DFT results

When a single F atom adsorbed on clean RuO₂(110) is calculated with rev-vdW-DF2, the nearest Ru neighbor distance at the minimum-energy binding site is 1.90 angstrom, the perpendicular height over the clean surface's highest atom, in the most favorable site is 0.69 angstrom, the Bader charge at the preferred adsorption site is -0.57 e and the abs(ms) of the adatom from Hirshfeld partitioning, lowest-energy adsorption site is 0.00 μ_B.
When a single Ta adatom on Ru(0001) under 3% of biaxial compression is calculated with r2SCAN+rVV10, the nearest Ru neighbor distance at the minimum-energy binding site is 2.38 angstrom, the perpendicular height over the clean surface's highest atom, in the most favorable site is 1.86 angstrom, the Bader charge at the preferred adsorption site is 0.89 e, the abs(ms) of the adatom from Hirshfeld partitioning, lowest-energy adsorption site is 0.00 μ_B and the energy in the hcp hollow less that in the fcc hollow is -0.419 eV.